Simulation summary

scheelite-type lead tungstate, (001) face, 6.1 Å thick film / PBE / surface energy: 0.2 J/m²
AgSe [F-43m, #216], (110) face, 10.5 Å thick film / PBE / surface energy: 0.2 J/m²
α-LiAlO2 [R-3m], (11-20) surface, 9.8 Å film / rSCAN (remark: doubtful: it includes the strain energy of another functional's geometry) / surface energy: 2.3 J/m²
anti-Ruddlesden-Popper Sr4Sb2O, (100) face, 9.9 Å thick film / PBE+D4 (remark: doubtful: it includes the strain energy of another functional's geometry) / surface energy: 0.8 J/m²
hexagonal tantalum disilicide, (0001) face, 11.0 Å thick film / SevenNet-0 (machine-learned potential) / surface energy: 1.6 J/m²
Pb2SSe [P4/mmm], (110) surface, 9.0 Å film / r2SCAN (remark: doubtful: it includes the strain energy of another functional's geometry) / surface energy: 0.3 J/m²
purple gold (Al2Au), (111) face, 6.9 Å thick film / PBEsol / surface energy: 1.2 J/m²
AgAu2 [Immm, #71], (010) face, 8.2 Å thick film / MACE-MPA-0 (machine-learned potential) / surface energy: 0.8 J/m²